Ge3Te2Se (space group P3m1) (calculated at 300 K) was studied in r2SCAN+rVV10, where its median speed (heat carriers along the worst direction) equals 1.1 km/s and its median lifetime (heat carriers along the worst direction) equals 5.8 ps.

Within DFT-r2SCAN, Ga2P3O9F3 (space group P6_3/m) (calculated at 300 K) is found to have a median speed (heat carriers along the best direction) of 2.6 km/s and a median lifetime (heat carriers along the best direction) of 3.9 ps.

Within DFT-r2SCAN, YOS (space group Cmce) (at 600 K) is found to have a median speed (heat carriers along the worst direction) of 3.0 km/s and a median lifetime (heat carriers along the worst direction) of 5.0 ps.

Within DFT-r2SCAN, CdMg4S5 (space group I-4m2) (calculated at 300 K) is found to have a median speed (heat carriers along the best direction) of 2.0 km/s and a median lifetime (heat carriers along the best direction) of 13 ps.

Ge4SeS3 (space group P-1) (calculated at 600 K) was studied in r2SCAN+rVV10, where its median speed (heat carriers along the best direction) equals 1.8 km/s and its median lifetime (heat carriers along the best direction) equals 5.6 ps.

GeSeS (space group P2_1/c) (calculated at 300 K) was studied in r2SCAN+rVV10, where its median speed (heat carriers along the worst direction) equals 0.97 km/s and its median lifetime (heat carriers along the worst direction) equals 19 ps.

Within r2SCAN+rVV10, GaSnON (space group Pca21) (at 600 K) is found to have a median speed (heat carriers along the best direction) of 2.5 km/s and a median lifetime (heat carriers along the best direction) of 37 ps.

Within DFT-r2SCAN, CaV2O6 (calcium metavanadate) (space group C2/m) (calculated at 300 K) is found to have a median speed (heat carriers along the best direction) of 2.9 km/s and a median lifetime (heat carriers along the best direction) of 1.2 ps.

ZrMnSe3 (space group P2_1/m) (calculated at 300 K) was studied in r2SCAN+rVV10, where its median speed (heat carriers along the worst direction) equals 1.4 km/s and its median lifetime (heat carriers along the worst direction) equals 16 ps.

CaNb2O6 (calcium metaniobate) (space group C2/m) (calculated at 300 K) was studied in DFT-r2SCAN, where its median speed (heat carriers along the worst direction) equals 1.8 km/s and its median lifetime (heat carriers along the worst direction) equals 7.4 ps.

LaB3O6 (lanthanum metaborate) (space group C2/c) (calculated at 600 K) was studied in DFT-r2SCAN, where its median speed (heat carriers along the worst direction) equals 2.4 km/s and its median lifetime (heat carriers along the worst direction) equals 2.6 ps.

Within DFT-r2SCAN, beta′-molybdenum trioxide (calculated at 600 K) is found to have a median speed (heat carriers along the best direction) of 2.9 km/s and a median lifetime (heat carriers along the best direction) of 0.81 ps.